Simulation summary

formula, space group, case, theory, remark, result
monoclinic InGaZnO₄ (indium gallium zinc oxide), P2/m, "N–vacancy defect pair (N_O–Vac_Zn), Ga and Zn ordered in rows, charge -2, spin 1/2, on the O site with 2 Ga and 2 Zn at a mean 2.03 Å, about Cs symmetry, nucleus: O with 2 Ga at 1.81 to 1.97 Å and 1 Zn at 1.91 Å, 2.84 Å from the atom with the most spin, mean of 2 alike", PBEsol on HSE06 geometries, -, ¹⁷O isotropic hyperfine coupling constant -9.70 MHz; A_dip(¹⁷O) (A∥ = A_iso + 2A_dip) -5.03 MHz; eQV_zz/h at the ¹⁷O nucleus 4.24 MHz; spin-up minus spin-down electron count in the atom's Voronoi cell 0.030 electrons
amorphous HfO₂ bearing 6.7 OH groups per square nanometer, -, "Cl atom (in Cl2HHfO; bonded to Hf; one of 2 alike) of the adsorbed product of the step O-HfCl3* + H2O → O-HfCl2(OH)* + HCl (earlier: HfCl4 binds at O-H and loses Cl as HCl), coverage 0.84 per nm²", HSE06 ΔSCF on r2SCAN+rVV10 geometries, "its lab check passed, but had no case like this; one small patch, and a learned potential made the glass; the product may have lower forms", Cl 2p3/2 XPS binding energy referred to the vacuum level of the surface before adsorption and calibrated to a single measured peak 203.35 eV
c-BN, -, "H in an interstitial position (Hᵢ), charge +1, atom: B with 1 H at 1.40 Å and 3 N at 1.46 to 1.51 Å, 1.4 Å from the defect", PBEsol ΔSCF on r2SCAN geometries, "such values missed their lab check, which had only other elements", B 1s BE shift vs. pristine crystal 1.69 eV
"hydroxylated α-Al2O3(0001), with 15.3 bridging OH per nm²", -, "surface O atom (bonded to 2 Al, and to Hf of the adsorbate; accepting an H bond from O; 0.1 Å above the adsorbate-free surface's top heavy atom; one of 2 alike) beside the adsorbed product of the step O-H* + O-Hf(OH)3* → (O)2Hf(OH)2* + H2O (earlier: HfCl4 binds at O-H and loses Cl as HCl, then H2O replaces the grafted group's Cl with OH, releasing HCl (three times)), coverage 0.73 per nm²", r2SCAN+rVV10, the product may have lower forms, shortest O–Al bond length 1.79 Å; max. O-Al bond distance 2.04 Å; substrate–adsorbate bond distance d(O–Hf) 1.95 Å; H···acceptor distance of the hydrogen bond accepted from O 2.23 Å
the gas-phase reaction Al(C2H5)Cl2 → AlCl2 + C2H5, -, -, a collision-limit estimate on ωB97M-V//PBE0-D3(BJ) with Lindemann falloff, not checked against measurements, "log10(k_max / s⁻¹) at 300 °C in 100 Pa N₂, with k_max an upper bound on the rate constant -11.2"
amorphous indium gallium oxide with an atomic In:Ga ratio of 1:1, -, "In atom (bonded to 6 O at 2.02 to 2.44 Å), defect-free, quenched sample 2", r2SCAN with semicore states, "such values missed their lab check, which had only other elements; a learned potential made the glass", QCC C_Q for In-115 -243 MHz
"SiCl₃CH₃_ad → CH₃_ad + SiCl₃_ad on ZrSi₂(021) (Si-term., c < a < b)", -, -, rev-vdW-DF2, this method missed its lab check, Ea from the adsorbed reactant 1.63 eV; TS energy vs. gas-phase reactant 1.23 eV
first saddle point along the reaction coordinate for Si–Ge cleavage by OH⁻ in water (SiGe modeled as a SiH₂(OH)-Ge(SiH₃)₃ cluster), -, "3 further explicit waters, etchant at 1 mol/L, direct path with no adduct; at this point: Si-O forms, Si-Ge breaks and H transfer", ωB97M-V/SMD//B3LYP-D4, -, Si-Ge WBO (bond to leaving group) 0.79; IAO net charge q(Si) of the central atom 1.02 e; IAO atomic charge on the departing Ge atom -0.36 e; Wiberg bond index of the forming Si–O bond 0.25
H₂* + Br* → HBr* + H* on Mo(110) predosed to 3.6 Br per nm², -, 1.12 nm² cell, optB88-vdW//rev-vdW-DF2, not checked against measurements, "surface reaction energy ΔE, each adsorbate in its own cell 1.37 eV"
tungstenite (WS₂), P6₃/mmc, "Au in an interstitial position (Auᵢ), with the pure elements as reservoirs", rev-vdW-DF2 with HSE06 band edges, a lower state may be missing; not checked against measurements, formation energy with the Fermi level at midgap 3.04 eV; preferred defect charge q with the electron chemical potential at mid-gap 1 e
rs-GaN with 66.7 cation% Sc, -, "stress-free, one quasi-random Sc32Ga16N48 cell", r2SCAN+rVV10, -, average QTAIM atomic charge of Ga 1.66 e; average QTAIM atomic charge of Sc 1.90 e; average QTAIM atomic charge of N -1.82 e
bare Ru(0001), -, "H2O adsorbed on a full inhibitor layer of hexanethiol (bound by HexSH → C6H13S* + ½ H2; 5.7 per nm²), 1.57 nm² cell", optB88-vdW//r2SCAN+rVV10, r2SCAN+rVV10 missed its lab check on layers' densities and losses, molecular ΔE_ads (negative for binding) -0.25 eV
a-InGaZnO (In:Ga:Zn = 2:1:3), -, "In atom (with a share of the trapped electrons; neighbours O at 2.08, 2.17, 2.21 and 2.29 Å; nearest metal In at 2.82 Å; 2.67 Å from the defect) at interstitial H (charge -1; as a hydroxyl; nearest metals Zn at 2.4 Å, Ga at 2.5 Å, In at 2.7 Å, In at 2.7 Å and In at 2.7 Å)", r2SCAN ΔSCF, "not checked against measurements; a learned potential made the glass; metals trap two of the electrons, and in HSE06 such forms are almost never as stable as charge +1; includes a lasting rearrangement of the glass; without the cell's charged background, about 0.2 eV higher per unit of positive charge", In 3d core-level binding energy shift relative to the In average in the defect-free film -0.09 eV
gas-phase dissociation GeMeF → GeMe + F, -, -, r2SCAN-D4//ωB97X-D3(BJ), not checked against measurements, bond dissociation energy (BDE) at 0 K 5.44 eV
orthorhombic Y-Pb compound YPb₂, Cmcm, "r2SCAN structure, axes c < a < b", PBEsol, -, vF (Fermi-surface average) 8.00 ×10⁵ m/s
gas-phase dissociation GaH2(SMe) → GaH(SMe) + H, -, -, r2SCAN-D4//ωB97X-D3(BJ), not checked against measurements, bond dissociation energy (BDE) at 0 K 3.26 eV
anatase (TiO₂), -, "Y replacing Ti (Y_Ti), charge +1, spin 1, about D2d symmetry, nucleus: Ti with 6 O at 1.83 to 2.14 Å, 2.14 Å from the atom with the most spin, mean of 4 alike", PBEsol on HSE06 geometries, "a lower, rearranged state exists", ⁴⁷Ti isotropic hyperfine coupling constant 1.12 MHz; dipolar hyperfine constant T for ⁴⁷Ti (A∥ = a_iso + 2T) -0.06 MHz; CQ(⁴⁷Ti) 25.3 MHz; spin-up minus spin-down electron count in the atom's Voronoi cell -0.019 electrons
one sodium atom on an unsupported 1H-phase TaS₂ monolayer with one sulfur vacancy on the upper side, -, -, RPBE on rev-vdW-DF2 geometries, the same calculation in r2SCAN+rVV10 missed its lab check, "transition-state energy for penetration relative to the free atom 2.35 eV; saddle-point energy for permeation through the sheet, relative to an adatom on the pristine sheet 5.04 eV"
"dissociative electron ionisation of an isolated SeCl(NH₂) molecule into Se(NH₂)⁺, atomic chlorine and 2 outgoing electrons", -, -, PBE0-D3(BJ)//ωB97X-D3(BJ), not checked against measurements, thermodynamic threshold (T = 0 K) 11.19 eV
gas-phase ligand exchange Ti(N(CH3)2)4 + AlH3 → TiH(N(CH3)2)3 + AlH2(N(CH3)2), -, -, collision-limit rate theory on PBE0-D3(BJ)//ωB97X-D3(BJ), "not checked against measurements; no saddle was found, and the real rate may be far lower; the pair may be trapped as a complex", upper bound on log10(k∞/cm³ molecule⁻¹ s⁻¹) at 100 °C -9.5; upper bound on log10(k∞/cm³ molecule⁻¹ s⁻¹) at 200 °C -9.4; upper bound on log10(k∞/cm³ molecule⁻¹ s⁻¹) at 300 °C -9.3; upper bound on log10(k∞/cm³ molecule⁻¹ s⁻¹) at 400 °C -9.3
gaseous C2F3, -, name: trifluorovinyl radical, ωB97X-D3(BJ), -, lowest spin population on an individual carbon atom from Hirshfeld analysis 0.04; maximum Hirshfeld spin population on a single C atom 0.79
reaction GeH₃(NH₂)(g) + e⁻ → GeH₂(NH₂)⁻(g) + H(g), -, -, CCSD(T)//ωB97X-D3(BJ), not checked against measurements, thermodynamic threshold (T = 0 K) 2.07 eV
reaction AlH2(Me-amd)* → AlH2* + Me-amd* on Al-terminated RuAl(100), -, "Me-amd: N,N'-dimethylacetamidinate", r2SCAN+rVV10//rev-vdW-DF2, the same calculation in rev-vdW-DF2 missed its lab check; the saddle is mainly another motion than the bond's breaking, Ea from the adsorbed reactant 0.66 eV; TS energy vs. gas-phase reactant -2.07 eV
Mn + Br system (two neutral atoms in free space), -, "lowest electronic state found, relative to the separate atoms", scalar-relativistic LDA, not checked against measurements, pair interaction energy at an interatomic distance of 0.25 Å 9123.7 eV; pair interaction energy at an interatomic distance of 0.3 Å 5980.6 eV; pair interaction energy at an interatomic distance of 0.35 Å 4084.2 eV; pair interaction energy at an interatomic distance of 0.4 Å 2769.6 eV; pair interaction energy at an interatomic distance of 0.45 Å 1941.8 eV; pair interaction energy at an interatomic distance of 0.5 Å 1409.0 eV